DFT results

PET-MAD-S 1.6 (machine-learned potential) predicts that titanium nitride (under uniaxial strain of -0.75% in the [111] direction) (remark: without LO-TO splitting) has a top zone-centre optical mode of 537 1/cm.

r²SCAN predicts that HgCo3Mn4O12 (Im-3) has a calculated band gap on the k-point mesh, which may exceed the true gap (0 if below 0.1 eV) of 0.00 eV.